HSE gives La5Au [P4/mmm] a calculated E_g of 0.00 eV.
WC gives Al4AsSb3 [P-4m2] (+1% uniaxial strain along [100]) a calculated E_g of 0.76 eV.
DFT-LDA gives SiSe2 [Ibam] (on the lattice of SiS2) (remark: doubtful: it relaxed to a cell whose proportions differ from the given one's by over 8%) a calculated E_g of 0.80 eV. Measurements on unstrained SiSe2 (phase not stated) find a band gap of 2.4 eV.
DFT-LDA gives TiMnCoSn [F-43m] a calculated E_g of 0.00 eV.